Relaxed structures from a DFT study of C on S's site next to C on S's site in WS2 (P63/mmc); 2H polytype, at the measured lattice

They can include metastable forms, forms that only their symmetry keeps from distorting, and reference structures, such as a clean host or a free molecule. Many lattices were held, and may come from another functional. Learned potentials proposed many of the starting structures, and made any amorphous part.

A supercell with the defect (2 C, 46 S and 24 W atoms, charge -2), relaxed in r2SCAN:
72
Lattice="-9.459 5.4612 0 -9.459 -5.4612 0 3.153 0 12.323" pbc="T T T"
S -7.88 -4.559 1.514
S -12.607 -1.828 1.516
S -9.455 -1.828 1.516
S -6.302 -1.829 1.516
S -3.145 -1.826 1.512
S -14.187 0.903 1.516
S -11.031 0.904 1.514
S -7.877 0.904 1.515
S -4.723 0.902 1.514
S -1.571 0.898 1.513
S -9.459 3.635 1.511
S -6.301 3.632 1.514
W -9.454 -3.651 3.082
W -6.304 -3.65 3.083
W -14.185 -0.919 3.082
W -11.031 -0.917 3.081
W -7.877 -0.916 3.081
W -4.723 -0.919 3.08
W -1.57 -0.919 3.085
W -12.608 1.813 3.079
W -9.454 1.815 3.08
W -6.3 1.814 3.081
W -3.145 1.811 3.08
W -7.879 4.542 3.077
S -7.879 -4.563 4.65
S -12.608 -1.828 4.647
S -9.454 -1.827 4.646
S -6.302 -1.826 4.646
S -3.149 -1.829 4.647
S -14.186 0.903 4.648
S -11.032 0.905 4.646
S -7.878 0.905 4.647
S -4.724 0.903 4.646
S -1.57 0.903 4.649
S -6.306 3.636 4.649
S -9.45 3.635 4.65
S -9.451 -3.639 7.665
S -6.321 -3.641 7.666
S -14.197 -0.911 7.666
S -11.037 -0.901 7.665
S -7.885 -0.895 7.694
S -4.734 -0.901 7.664
S -1.573 -0.911 7.665
S -12.624 1.822 7.689
S -9.463 1.839 7.666
S -6.306 1.839 7.665
S -3.146 1.821 7.688
C -7.885 4.557 8.38
W -7.888 -4.527 9.242
W -12.6 -1.808 9.242
W -9.478 -1.807 9.242
W -6.295 -1.81 9.242
W -3.173 -1.805 9.242
W -14.206 0.911 9.242
W -11.039 0.907 9.242
W -7.886 0.935 9.242
W -4.732 0.906 9.242
W -1.566 0.911 9.242
W -9.481 3.64 9.242
W -6.291 3.638 9.242
C -7.885 4.557 10.102
S -9.45 -3.639 10.82
S -6.322 -3.641 10.819
S -14.198 -0.911 10.819
S -11.037 -0.9 10.82
S -7.885 -0.894 10.791
S -4.734 -0.901 10.821
S -1.573 -0.91 10.819
S -12.624 1.823 10.796
S -9.463 1.84 10.819
S -6.306 1.84 10.819
S -3.146 1.822 10.797

A supercell with the defect (2 C, 46 S and 24 W atoms, charge -2), relaxed in HSE06:
72
Lattice="-9.459 5.4612 0 -9.459 -5.4612 0 3.153 0 12.323" pbc="T T T"
S -7.88 -4.558 1.525
S -12.607 -1.828 1.527
S -9.455 -1.828 1.527
S -6.302 -1.829 1.527
S -3.146 -1.826 1.524
S -14.186 0.903 1.527
S -11.031 0.905 1.526
S -7.877 0.904 1.527
S -4.723 0.902 1.526
S -1.571 0.899 1.524
S -9.458 3.635 1.523
S -6.301 3.633 1.526
W -9.454 -3.65 3.081
W -6.303 -3.65 3.081
W -14.185 -0.918 3.081
W -11.031 -0.917 3.08
W -7.877 -0.916 3.08
W -4.723 -0.918 3.079
W -1.57 -0.919 3.083
W -12.608 1.813 3.079
W -9.454 1.815 3.08
W -6.3 1.814 3.08
W -3.146 1.812 3.08
W -7.879 4.543 3.077
S -7.879 -4.562 4.636
S -12.607 -1.827 4.634
S -9.454 -1.826 4.634
S -6.302 -1.826 4.633
S -3.149 -1.828 4.634
S -14.186 0.903 4.635
S -11.032 0.905 4.633
S -7.878 0.906 4.634
S -4.724 0.904 4.633
S -1.57 0.903 4.636
S -9.451 3.635 4.637
S -6.305 3.635 4.636
S -9.45 -3.636 7.678
S -6.321 -3.638 7.678
S -14.195 -0.913 7.678
S -11.037 -0.901 7.677
S -7.885 -0.892 7.707
S -4.734 -0.902 7.677
S -1.576 -0.913 7.678
S -12.627 1.82 7.702
S -9.466 1.838 7.678
S -6.303 1.837 7.678
S -3.143 1.82 7.701
C -7.885 4.556 8.399
W -7.887 -4.527 9.243
W -12.599 -1.81 9.243
W -9.477 -1.806 9.243
W -6.296 -1.808 9.243
W -3.174 -1.808 9.243
W -14.208 0.909 9.243
W -11.041 0.906 9.243
W -7.886 0.938 9.243
W -4.73 0.905 9.243
W -1.564 0.909 9.243
W -9.482 3.638 9.243
W -6.289 3.637 9.243
C -7.885 4.556 10.086
S -9.45 -3.636 10.808
S -6.322 -3.638 10.808
S -14.195 -0.913 10.808
S -11.037 -0.901 10.809
S -7.885 -0.892 10.78
S -4.734 -0.901 10.809
S -1.576 -0.913 10.808
S -12.627 1.821 10.784
S -9.466 1.839 10.808
S -6.303 1.838 10.808
S -3.143 1.82 10.785

A supercell with the defect (2 C, 46 S and 24 W atoms, charge -2), relaxed in PBEsol:
72
Lattice="-9.459 5.4612 0 -9.459 -5.4612 0 3.153 0 12.323" pbc="T T T"
S -7.88 -4.561 1.512
S -12.605 -1.832 1.514
S -9.454 -1.831 1.514
S -6.301 -1.831 1.514
S -3.146 -1.83 1.514
S -14.185 0.9 1.514
S -11.031 0.902 1.513
S -7.876 0.9 1.513
S -4.72 0.898 1.513
S -1.57 0.897 1.514
S -9.457 3.631 1.512
S -6.3 3.63 1.511
W -9.453 -3.653 3.082
W -6.302 -3.653 3.081
W -14.183 -0.922 3.081
W -11.029 -0.92 3.081
W -7.876 -0.919 3.08
W -4.722 -0.922 3.081
W -1.57 -0.922 3.085
W -12.607 1.809 3.081
W -9.453 1.811 3.08
W -6.298 1.81 3.079
W -3.144 1.808 3.082
W -7.877 4.539 3.076
S -7.877 -4.564 4.648
S -12.607 -1.829 4.648
S -9.453 -1.829 4.648
S -6.302 -1.83 4.647
S -3.148 -1.832 4.649
S -14.186 0.899 4.648
S -11.03 0.902 4.647
S -7.876 0.903 4.648
S -4.724 0.901 4.648
S -9.45 3.631 4.649
S -6.303 3.631 4.647
S -1.568 0.9 4.651
S -9.455 -3.632 7.665
S -6.32 -3.635 7.666
S -14.194 -0.908 7.666
S -11.038 -0.898 7.662
S -7.886 -0.893 7.695
S -4.736 -0.898 7.661
S -1.58 -0.907 7.666
S -12.624 1.826 7.69
S -9.466 1.838 7.666
S -6.304 1.837 7.665
S -3.148 1.825 7.688
C -7.887 4.56 8.387
W -7.889 -4.516 9.242
W -12.6 -1.803 9.242
W -9.482 -1.804 9.242
W -6.293 -1.806 9.242
W -3.176 -1.8 9.242
W -14.206 0.915 9.243
W -11.039 0.908 9.242
W -7.887 0.937 9.242
W -4.734 0.907 9.242
W -1.568 0.915 9.243
W -9.49 3.639 9.242
W -6.285 3.637 9.242
C -7.887 4.561 10.095
S -9.454 -3.632 10.82
S -6.32 -3.634 10.819
S -14.194 -0.908 10.819
S -11.038 -0.897 10.822
S -7.885 -0.892 10.79
S -4.736 -0.897 10.823
S -1.579 -0.907 10.82
S -12.624 1.826 10.796
S -9.466 1.839 10.819
S -6.304 1.839 10.819
S -3.148 1.825 10.797

A supercell with the defect (2 C, 46 S and 24 W atoms, charge -2), relaxed in RPBE:
72
Lattice="-9.459 5.4612 0 -9.459 -5.4612 0 3.153 0 12.323" pbc="T T T"
S -7.88 -4.561 1.497
S -12.607 -1.83 1.499
S -9.455 -1.83 1.499
S -6.302 -1.831 1.499
S -3.145 -1.828 1.493
S -14.187 0.9 1.499
S -11.031 0.902 1.497
S -7.877 0.902 1.498
S -4.723 0.9 1.497
S -1.571 0.896 1.494
S -9.459 3.633 1.493
S -6.301 3.631 1.497
W -9.454 -3.653 3.082
W -6.304 -3.653 3.083
W -14.185 -0.921 3.083
W -11.03 -0.919 3.081
W -7.877 -0.918 3.081
W -4.723 -0.921 3.08
W -1.57 -0.922 3.084
W -12.608 1.811 3.079
W -9.454 1.813 3.08
W -6.3 1.812 3.081
W -3.145 1.809 3.08
W -7.879 4.54 3.078
S -7.879 -4.566 4.668
S -12.607 -1.83 4.664
S -9.454 -1.829 4.664
S -6.302 -1.828 4.663
S -3.149 -1.831 4.664
S -14.185 0.901 4.665
S -11.032 0.903 4.663
S -7.878 0.904 4.665
S -4.724 0.901 4.663
S -1.57 0.9 4.666
S -9.45 3.633 4.668
S -6.306 3.634 4.668
S -9.453 -3.637 7.648
S -6.32 -3.639 7.648
S -14.197 -0.908 7.649
S -11.037 -0.899 7.647
S -4.734 -0.899 7.646
S -1.574 -0.907 7.648
S -9.463 1.84 7.649
S -6.306 1.839 7.648
S -7.885 -0.895 7.677
S -12.623 1.826 7.672
S -3.147 1.824 7.671
C -7.886 4.559 8.361
W -7.888 -4.522 9.242
W -12.601 -1.804 9.242
W -9.479 -1.807 9.242
W -6.293 -1.809 9.242
W -3.173 -1.801 9.242
W -14.204 0.914 9.242
W -11.038 0.908 9.242
W -7.886 0.935 9.242
W -4.734 0.907 9.242
W -1.568 0.914 9.243
W -9.483 3.641 9.242
W -6.29 3.639 9.242
C -7.886 4.56 10.122
S -9.452 -3.637 10.837
S -6.32 -3.639 10.836
S -14.197 -0.908 10.836
S -11.037 -0.898 10.838
S -7.885 -0.895 10.808
S -4.735 -0.898 10.839
S -1.574 -0.907 10.837
S -12.622 1.826 10.813
S -9.463 1.841 10.836
S -6.306 1.84 10.836
S -3.148 1.825 10.814
